Computed values

Compound  Case  Functional  Remark  Forward-switching intrinsic Ec, from the steepest gradient of the energy–polarization path [MV/cm]  Intrinsic coercive field for backward switching, from the steepest slope of the energy path [MV/cm]
polar Pca2₁ Hf0.75Zr0.25O2 containing Ca on 3.12% of cation sites together with compensating O-site vacancies on 1.56% of O sites  no applied stress, Hf23Zr8CaO63 quasirandom supercell (one configuration), homogeneous reversal via polar-spacer layer interchange  DFT-PBEsol  the same calculation in r2SCAN+rVV10 missed its lab check; another path to the same state is lower; real films switch at far lower fields  16.7  14.9
wurtzite GaN with 8.33% Li and 16.7% Ti on the cation sublattice  zero external stress, single Ga36Ti8Li4N48 SQS cell, concerted ferroelectric switching via layered hexagonal geometry  DFT-r2SCAN  the same calculation in r2SCAN+rVV10 missed its lab check; real films switch at far lower fields  27.5  28.7
wurtzite GaN with 25% Nd on the cation sublattice  zero external stress, single Ga36Nd12N48 SQS cell, concerted ferroelectric switching via layered hexagonal geometry  DFT (LDA)  the same calculation in r2SCAN+rVV10 missed its lab check; real films switch at far lower fields  29.4  28.0
wurtzite AlN with 8.33% Mg and 8.33% Zr on the cation sublattice  (0001) film with εxx = εyy = -3% in the film plane, one Al40Mg4Zr4N48 SQS supercell, all dipoles reversed together via the layered hexagonal structure  DFT (LDA)  the same calculation in r2SCAN+rVV10 missed its lab check; real films switch at far lower fields  42.1  41.7
polar Pca2₁ HfO2 containing Gd on 6.25% of cation sites together with compensating O-site vacancies on 1.56% of O sites  (001) epitaxial film, biaxial strain of -3%, alloy modelled by one Hf30Gd2O63 SQS, spatially uniform switching where the spacer layers turn polar and the polar layers turn into spacers  DFT-r2SCAN  the same calculation in r2SCAN+rVV10 missed its lab check; real films switch at far lower fields  15.8  10.4
wurtzite Zn0.67Mg0.33O doped with Ge (4.17% of cation sites), charge-compensated by cation vacancies (4.17% of cation sites)  zero external stress, single Zn28Mg16Ge2O48 SQS cell, concerted ferroelectric switching via layered hexagonal geometry  DFT-r2SCAN  the same calculation in r2SCAN+rVV10 missed its lab check; real films switch at far lower fields  9.8  9.6
polar Pca2₁ ZrO2 containing Nd on 6.25% of cation sites together with compensating O-site vacancies on 1.56% of O sites  (001)-oriented film at 0% epitaxial strain, biaxial, one Zr30Nd2O63 special quasirandom structure, uniform switching through the t-phase  r2SCAN+rVV10  this method missed its lab check; real films switch at far lower fields  6.9  3.4
polar Pca2₁ Hf0.5Zr0.5O2 containing Mg on 6.25% of cation sites together with compensating O-site vacancies on 3.12% of O sites  (001) epitaxial film, biaxial strain of 0%, alloy modelled by one Hf15Zr15Mg2O62 SQS, spatially uniform switching where the spacer layers turn polar and the polar layers turn into spacers  DFT (LDA)  the same calculation in r2SCAN+rVV10 missed its lab check; real films switch at far lower fields  8.4  1.4
polar orthorhombic HfO2 (space group Pca2_1) with compensating V_O on 1.56% of O sites and La on 6.25% of cation sites, the dopants filling adjacent cation planes normal to the b axis in turn  no applied stress, Hf30La2O63 supercell, polarization reversed uniformly by way of the tetragonal phase  DFT-PBEsol  the same calculation in r2SCAN+rVV10 missed its lab check; the tetragonal structure is distorted; real films switch at far lower fields  26.7  14.3
wurtzite GaN with Zn on 12.5% of the cation sites and W on 4.17% of the cation sites  stress-free, one quasi-random Ga40Zn6W2N48 cell, uniform polarization reversal through the layered hexagonal structure  r2SCAN+rVV10  this method missed its lab check; real films switch at far lower fields  31.0  31.5
polar orthorhombic (Pca21) HfO2 with La on 3.12% of the cation sites and V on 3.12% of the cation sites  no applied stress, Hf30LaVO64 quasirandom supercell (one configuration), homogeneous reversal via polar-spacer layer interchange  DFT-PBEsol  the same calculation in r2SCAN+rVV10 missed its lab check; another path to the same state is lower; real films switch at far lower fields  12.5  13.9
o-ZrO2 (Pca2₁, polar) with 3.12% of O sites vacant and uncompensated  (001) orientation, -2% equibiaxial strain, Zr32O62 simulation cell, homogeneous P reversal via polar/spacer layer role exchange  DFT-PBEsol  the same calculation in r2SCAN+rVV10 missed its lab check; an electronic state is unsure; real films switch at far lower fields  11.2  7.8